First-principles data

| Compound | Symmetry | Method | Ta-site bond length averaged over the 6 nearest neighbours [Å] |
|---|---|---|---|
| ordered Nb₀.₅Ta₀.₅S₁.₇₅Te₀.₂₅ | Pm | r2SCAN+D3(BJ) | 2.494 |
| Ta2P3 | C2/m | r2SCAN | 2.526 |
| HfZr₂TaTe₈ | C2/m | r2SCAN+rVV10 | 2.829 |